formula, symmetry, system, theory, remark, result
diffusion of the pair of substitutional S and a vacancy on Ni sites along the Σ7 (321)[-111] symmetric tilt grain boundary in CsCl-type NiAl, -, -, RPBE, not checked against measurements, "migration energy along [-111] 1.79 eV; migration energy along [1-45] 1.94 eV; excess migration barrier over bulk for the easiest direction -0.69 eV; migration barrier in the easiest direction minus the bulk's, plus the segregation energy -2.08 eV"
diffusion of the pair of substitutional Si and a vacancy on Al sites along the coincidence interface of Al3Sc(111) with Ta-terminated WC-type TaN(0001), -, "coincidence-site match of 1:4 surface cells, θ = 0°, TaN strain -1.6%, -1.6%", DFT (r2SCAN), this method missed its lab check; an idealized interface, "migration energy along [10-1] 1.29 eV; migration energy along [-12-1] 1.29 eV; excess migration barrier over bulk for the easiest direction 0.12 eV; migration barrier in the easiest direction minus the bulk's, plus the segregation energy 0.06 eV"
diffusion of the pair of substitutional Mg and a vacancy on Si sites in bulk C54 TiSi2, -, -, DFT-PBEsol, not checked against measurements, diffusion barrier 1.14 eV
RuTi, Pm-3m, "Fe migration by the vacancy mechanism, on Ru's site, paired with a vacancy of Ru", optB86b-vdW on r2SCAN geometries, not checked against measurements; an upper bound; activation energies built on it missed their lab check, "3D migration barrier 4.09 eV; highest saddle-point energy for solute jumps, relative to the most stable solute–vacancy pair 3.43 eV"
α-quartz GeO2, "P3_121, #152", "Ga_i migration, path: the lowest for long-range travel along one line, charge +3", DFT (r2SCAN), not checked against measurements, activation energy for migration 0.38 eV
sinoite (Si2N2O), -, "Al_i migration, path: the lowest for long-range travel along one line, charge +3", DFT-PBEsol, not checked against measurements, activation energy for migration 0.79 eV; ΔVm (> 0 if the migration barrier rises under compression) 17.6 Å^3; strain derivative of the migration barrier for biaxial strain in the (001) plane (tensile positive) -193 meV/%; strain coefficient of the migration energy under uniaxial tension along [100] 61 meV/%
zinc-blende ZnS, "F-43m, #216", "diffusion of the Ga_Zn-V_Zn complex, path: the lowest for long-range travel, charge -1", hybrid DFT (HSE06), not checked against measurements, "activation energy for migration 1.68 eV; ΔVm (> 0 if the migration barrier rises under compression) -5.5 Å^3; strain derivative of the migration barrier for biaxial strain in the (001) plane (tensile positive), minimum over orientations -30 meV/%; highest slope of migration energy vs. tensile biaxial strain in the (001) plane among hop orientations 124 meV/%; lower limit over orientations of the slope of hopping barrier versus tensile strain, uniaxial loading along [110] -15 meV/%; max. dE_m/dε over orientations (uniaxial stress ∥ [110], tensile ε > 0) 74 meV/%"
diffusion of the pair of substitutional Al and a vacancy on Ti sites along the Σ11 (113)[1-10] symmetric tilt grain boundary in rock-salt TiN, -, -, DFT-PBEsol, not checked against measurements, migration energy along [33-2] 3.00 eV
diffusion of V_O along the (100) twin interface in monoclinic-phase HfO2, -, charge state 0, DFT-PBEsol, the same calculation in r2SCAN missed its lab check; not relaxed in its magnetic state, "migration energy along [001] 1.63 eV; excess migration barrier over bulk for the easiest direction -0.15 eV; migration barrier in the easiest direction minus the bulk's, plus the segregation energy -0.13 eV"
TaN, "P-62m, #189", Cu_i migration, HSE06 on r2SCAN geometries, not checked against measurements; a hybrid on so coarse a k-mesh is unreliable in a metal, migration energy along [001] 2.12 eV
TiAl3, "I4/mmm, #139", "Nb diffusing by the vacancy mechanism, starting from Nb_Al + V_Al, lowest-energy pair with Nb moved to the Ti site", DFT (r2SCAN), not checked against measurements; activation energies built on it missed their lab check, "migration barrier within the (001) plane 1.62 eV; upper limit on the migration energy for diffusion in all three dimensions 2.25 eV; highest saddle-point energy for solute jumps, relative to the most stable solute–vacancy pair 1.62 eV"
WC, P-6m2, "Rh migration by the vacancy mechanism, on C's site, paired with a vacancy of C", RPBE on r2SCAN geometries, not checked against measurements; an upper bound; activation energies built on it missed their lab check, "migration barrier within the (001) plane 3.57 eV; upper limit on the migration energy for diffusion in all three dimensions 4.77 eV; highest saddle-point energy for solute jumps, relative to the most stable solute–vacancy pair 1.16 eV"
TiAlN2, I41/amd, "Re migration by the interstitial mechanism, an ordered alloy", DFT (r2SCAN), not checked against measurements, "3D migration barrier 1.72 eV; transition-state solution energy of Re, highest saddle, vs. elemental bulk Re 13.04 eV"
NbSi2, "P6_222, #180", "Pd diffusing by the vacancy mechanism, substitutional on the Si site, paired with V_Si", PBEsol on r2SCAN geometries, not checked against measurements; activation energies built on it missed their lab check, "migration energy along [001] 0.92 eV; upper limit on the migration energy for diffusion in all three dimensions 1.24 eV; highest saddle-point energy for solute jumps, relative to the most stable solute–vacancy pair 0.92 eV"
Ta2N, "P-31m, #162", "In diffusing by the vacancy mechanism, substitutional on the Ta site, paired with V_Ta", RPBE on r2SCAN geometries, not checked against measurements; activation energies built on it missed their lab check, "migration barrier within the (001) plane 3.78 eV; upper limit on the migration energy for diffusion in all three dimensions 4.25 eV; highest saddle-point energy for solute jumps, relative to the most stable solute–vacancy pair 0.87 eV"
diffusion of the pair of substitutional Ti and a vacancy on Si sites in bulk fluorite CoSi2, -, -, DFT (r2SCAN), not checked against measurements, diffusion barrier 2.13 eV
HfN, Fm-3m, "Sb migration by the vacancy mechanism, on Hf's site, paired with a vacancy of Hf", optB86b-vdW on r2SCAN geometries, not checked against measurements; activation energies built on it missed their lab check, "3D migration barrier 4.49 eV; highest saddle-point energy for solute jumps, relative to the most stable solute–vacancy pair 4.67 eV"
diffusion of the pair of substitutional B and a vacancy on Si sites along the coincidence interface of tetragonal MoSi2(110) with Ta-terminated WC-type TaN(0001), -, "coincidence-site match of 4:9 surface cells, θ = 0.1°, TaN strain 2.8%, 2.5%", DFT-PBEsol, the same calculation in r2SCAN missed its lab check; an idealized interface, "migration energy along [-111] 2.49 eV; migration activation energy in-plane, at right angles to [-111] 2.49 eV; excess migration barrier over bulk for the easiest direction 1.88 eV; migration barrier in the easiest direction minus the bulk's, plus the segregation energy -0.44 eV"
Ta2AlC, P63/mmc, "Au migration by the vacancy mechanism, on Al's site, paired with a vacancy of Al", PBEsol on r2SCAN geometries, not checked against measurements; activation energies built on it missed their lab check, "migration barrier within the (001) plane 0.66 eV; highest saddle-point energy for solute jumps, relative to the most stable solute–vacancy pair 0.50 eV"
VN, "P-6m2, #187", "Bi diffusing by the vacancy mechanism, on the V sublattice, in a pair with one V vacancy", RPBE on r2SCAN geometries, not checked against measurements; a structure wasn't relaxed in its final electronic state; activation energies built on it missed their lab check, "migration barrier within the (001) plane 2.92 eV; upper limit on the migration energy for diffusion in all three dimensions 3.04 eV; highest saddle-point energy for solute jumps, relative to the most stable solute–vacancy pair 1.52 eV"
PtAl2, "Fm-3m, #225", "Li diffusing by the vacancy mechanism, substitutional on the Al site, paired with V_Al", RPBE on r2SCAN geometries, not checked against measurements; activation energies built on it missed their lab check, "3D migration barrier 0.86 eV; highest saddle-point energy for solute jumps, relative to the most stable solute–vacancy pair 0.21 eV"
Ni2Al3, P-3m1, "Hf migration by the vacancy mechanism, starting from Hf on Ni's site and a vacancy of Ni, whose lowest pair has Hf moved to Al's site", PBEsol on r2SCAN geometries, not checked against measurements; an upper bound; activation energies built on it missed their lab check, "migration barrier within the (001) plane 2.25 eV; upper limit on the migration energy for diffusion in all three dimensions 2.44 eV; highest saddle-point energy for solute jumps, relative to the most stable solute–vacancy pair 1.57 eV"
RuSi, Pm-3m, "Ir migration by the vacancy mechanism, on Si's site, paired with a vacancy of Si", DFT (r2SCAN), not checked against measurements; an upper bound; activation energies built on it missed their lab check, "3D migration barrier 1.99 eV; highest saddle-point energy for solute jumps, relative to the most stable solute–vacancy pair 1.70 eV"
WSi2, "I4/mmm, #139", "Rh diffusing by the vacancy mechanism, substitutional on the W site, paired with V_W", RPBE on r2SCAN geometries, not checked against measurements; an upper bound; activation energies built on it missed their lab check, "migration barrier within the (001) plane 6.33 eV; upper limit on the migration energy for diffusion in all three dimensions 7.22 eV; highest saddle-point energy for solute jumps, relative to the most stable solute–vacancy pair 5.07 eV"
diffusion of the pair of substitutional Co and a vacancy on Al sites in bulk CsCl-type RhAl, -, -, DFT-PBEsol, not checked against measurements, diffusion barrier 2.74 eV
TiB2, P6/mmm, "Ir migration by the vacancy mechanism, on Ti's site, paired with a vacancy of Ti", DFT (r2SCAN), not checked against measurements; activation energies built on it missed their lab check, "migration barrier within the (001) plane 5.55 eV; upper limit on the migration energy for diffusion in all three dimensions 9.01 eV; highest saddle-point energy for solute jumps, relative to the most stable solute–vacancy pair 4.25 eV"
diffusion of the pair of substitutional P and a vacancy on Al sites along the Σ3 (112)[1-10] symmetric tilt grain boundary in CsCl-type IrAl, -, -, DFT-PBEsol, not checked against measurements, "migration energy along [1-10] 2.67 eV; migration energy along [11-1] 3.07 eV; excess migration barrier over bulk for the easiest direction 0.11 eV; migration barrier in the easiest direction minus the bulk's, plus the segregation energy -0.62 eV"
cubic Y2O3, "Ia-3, #206", "Pd_i migration, path: the lowest for long-range travel, charge 0", hybrid DFT (HSE06), not checked against measurements, activation energy for migration 0.40 eV
V2AlC, P63/mmc, "Pt migration by the vacancy mechanism, on Al's site, paired with a vacancy of Al", optB86b-vdW on r2SCAN geometries, not checked against measurements; activation energies built on it missed their lab check, "migration barrier within the (001) plane 0.92 eV; highest saddle-point energy for solute jumps, relative to the most stable solute–vacancy pair 0.92 eV"
TaB2, "P6/mmm, #191", Si_i migration, optB86b-vdW on r2SCAN geometries, not checked against measurements; a lower path may be missing, "migration barrier within the (001) plane 3.50 eV; upper limit on the migration energy for diffusion in all three dimensions 3.62 eV; transition-state solution energy of Si, highest saddle, vs. elemental bulk Si 11.26 eV; migration barrier for purely interstitial diffusion, without occupying a host lattice site 0.44 eV"
HfC, "Fm-3m, #225", Au_i migration, PBEsol on r2SCAN geometries, not checked against measurements, "3D migration barrier 3.11 eV; transition-state solution energy of Au, highest saddle, vs. elemental bulk Au 11.09 eV; energy of the true interstitial relative to the lowest-energy configuration, in which it occupies a host site 2.37 eV; migration barrier for purely interstitial diffusion, without occupying a host lattice site 0.74 eV"
diffusion of the pair of substitutional S and a vacancy on Al sites along the Σ11 (113)[1-10] symmetric tilt grain boundary in L12 Al3Sc, -, -, DFT (r2SCAN), not checked against measurements; a lower path may exist, "migration energy along [1-10] 1.39 eV; migration energy along [33-2] 1.62 eV; excess migration barrier over bulk for the easiest direction -0.01 eV; migration barrier in the easiest direction minus the bulk's, plus the segregation energy -0.92 eV"